DFT results

DD-PBE0 on HSE06 geometries predicts that an Al–H defect pair (Al$_{\mathrm{Zr}}$–H$_{\mathrm{i}}$) in m-ZrO$_2$ (charge -1, spin 1/2, about C1 symmetry, nucleus: Zr with 7 O at 2.05 to 2.30 Å, 5.79 Å from the atom with the most spin) (remark: hardly checked against measurements for such a metal; this charge is never the stable one; the orbital term is left out, and may be large; the isotropic part lacks core polarization) has a Zr-91 spin-dipolar hyperfine constant A$_{dip}$ (A∥ = A$_{iso}$ + 2A_dip) of 0.41 MHz.
DD-PBE0 on HSE06 geometries predicts that a Sc–Y defect pair (Sc$_{\mathrm{Hf}}$–Y$_{\mathrm{Hf}}$) in ordered Hf$_{0.5}$Zr$_{0.5}$O$_2$ in Pc (polar orthorhombic phase, Hf and Zr in alternate (001) planes, charge -1, spin 1/2, about C1 symmetry, nucleus: Zr with 7 O at 2.04 to 2.24 Å, 2.14 Å from the atom with the most spin) (remark: this charge is never the stable one; the isotropic part lacks core polarization) has a Zr-91 spin-dipolar hyperfine constant A$_{dip}$ (A∥ = A$_{iso}$ + 2A_dip) of 0.35 MHz.